1. bare TiN(100), reaction [C3H7O]* + MoCl5 → Cl* + [C3H7O]MoCl4 at a full inhibitor layer of isopropanol (bound by iPrOH → C3H7O* + ½ H2; 5.0 per nm²), 1.78 nm² cell, gas at 10 Pa: transition-state theory on rev-vdW-DF2//r2SCAN+rVV10 (remark: not checked against measurements; each molecule is taken to wait as the bound ion; from a constrained structure, not a true saddle; the adsorbed precursor is ionized, so this holds only at about one per cell; the final products' energy is unknown; with estimated vibrations) log10 of the net rate per site in s⁻¹, ignoring competing reactions (250 °C) -17.5, log10 of the net rate per site in s⁻¹, ignoring competing reactions (400 °C) -12.5, log10 of the net rate per site in s⁻¹, ignoring competing reactions (550 °C) -10.6
2. bare Ru(0001), reaction HfCp(NMe2)3 → Hf(C5H5)(NMe2)2* + NMe2* (HfCp(NMe2)3 = (cyclopentadienyl)tris(dimethylamido)hafnium) at a full inhibitor layer of 1-octanethiol (bound by OctSH → C8H17S* + ½ H2; 5.7 per nm²), less one molecule per cell,, 1.57 nm² cell, gas at 10 Pa: transition-state theory on rev-vdW-DF2//r2SCAN+rVV10 (remark: not checked against measurements; from a constrained structure, not a true saddle; the final products' energy is unknown; the inhibitors move aside, over an unknown barrier; the reference layer relaxed to a lower form; with estimated vibrations) log10 of the net rate per site in s⁻¹, ignoring competing reactions (150 °C) -71.9, log10 of the net rate per site in s⁻¹, ignoring competing reactions (250 °C) -59.5, log10 of the net rate per site in s⁻¹, ignoring competing reactions (350 °C) -51.0
3. bare W(110), reaction [C4H9S]* + WCl5 → Cl* + [C4H9S]WCl4 at a full inhibitor layer of butanethiol (bound by BuSH → C4H9S* + ½ H2; 6.1 per nm²), 1.48 nm² cell, gas at 10 Pa: transition-state theory on optB88-vdW//r2SCAN+rVV10 (remark: not checked against measurements; a higher saddle may lie on the way; an inhibitor lifts off the surface, over an unknown barrier; from a constrained structure, not a true saddle; includes a rearrangement of the surface; the adsorbed precursor is ionized, so this holds only at about one per cell; the separated products may be too high; the top may be a constrained point on the way into the layer; with estimated vibrations) log10 of the net rate per site in s⁻¹, ignoring competing reactions (250 °C) -16.2, log10 of the net rate per site in s⁻¹, ignoring competing reactions (400 °C) -12.7, log10 of the net rate per site in s⁻¹, ignoring competing reactions (550 °C) -10.5
4. amorphous SiO2 with 4.1 OH per nm², reaction O-H* + CCTBA → O-Co2(CO)6(C6H10·H)* (CCTBA = dicobalt hexacarbonyl tert-butylacetylene) at a full inhibitor layer of (dimethylamino)trimethylsilane (bound by SiMe3(NMe2) + H* → SiC3H9* + C2H7N; 2.8 per nm²), less one molecule per cell,, 1.45 nm² cell, gas at 10 Pa: transition-state theory on optB88-vdW//r2SCAN+rVV10 (remark: not checked against measurements; no saddle was found; one patch of a glass that a learned potential made; the product can fall back, so it assumes a further step that takes 1 s; the products lie above the transition state; the slab has a lower form; with estimated vibrations) log10 of the net rate per site in s⁻¹, ignoring competing reactions (150 °C) -25.3, log10 of the net rate per site in s⁻¹, ignoring competing reactions (250 °C) -23.6, log10 of the net rate per site in s⁻¹, ignoring competing reactions (350 °C) -22.4
5. amorphous HfO₂ with 6.7 OH per 100 Å² of surface, reaction HfCl4 → HfCl3* + Cl* at a full inhibitor layer of phenylphosphonic acid (bound by PhPO3H2 + OH* → PC6H5O3* + H* + H2O; 3.3 per nm²), less one molecule per cell,, at a gas pressure of 10 Pa, in a 1.19 nm² simulation cell: transition-state theory on r2SCAN+rVV10 (remark: not checked against measurements; in the adsorbed product the ligand only bridges to the surface; one patch of a glass that a learned potential made; the product can fall back, so it assumes a further step that takes 1 s; with estimated vibrations) log10 of the net rate per site in s⁻¹, ignoring competing reactions (150 °C) -6.2, log10 of the net rate per site in s⁻¹, ignoring competing reactions (250 °C) -5.0, log10 of the net rate per site in s⁻¹, ignoring competing reactions (350 °C) -5.7
6. bare Cu(100), reaction HfCl4 → HfCl3* + Cl* at a full inhibitor layer of butanethiol (bound by BuSH → C4H9S* + ½ H2; 5.9 per nm²), 1.01 nm² cell, gas at 10 Pa: transition-state theory on rev-vdW-DF2//r2SCAN+rVV10 (remark: not checked against measurements; an inhibitor lifts off the surface, over an unknown barrier; includes a rearrangement of the surface; the inhibitors move aside, over an unknown barrier; the product can fall back, so it assumes a further step that takes 1 s; with estimated vibrations) log10 of the net rate per site in s⁻¹, ignoring competing reactions (150 °C) -26.8, log10 of the net rate per site in s⁻¹, ignoring competing reactions (250 °C) -24.0, log10 of the net rate per site in s⁻¹, ignoring competing reactions (350 °C) -22.1
7. amorphous Al₂O₃ with 7.2 OH per 100 Å² of surface, reaction O-H* + SiHCl3 → O-SiHCl2* + HCl, at a gas pressure of 10 Pa, in a 1.11 nm² simulation cell: transition-state theory on ωB97M-V//r2SCAN+rVV10 (remark: r2SCAN+rVV10 missed its lab check on sticking probabilities; a lower path may exist; an adduct forms first, over the path's highest saddle; includes a surface proton's move; one patch of a glass that a learned potential made; other bonds change too; the slab has a lower form) log10 of the net rate per site in s⁻¹, ignoring competing reactions (150 °C) 4.0, log10 of the net rate per site in s⁻¹, ignoring competing reactions (250 °C) 3.3, log10 of the net rate per site in s⁻¹, ignoring competing reactions (350 °C) 2.8, log10 of the net rate per site in s⁻¹, ignoring competing reactions (450 °C) 2.4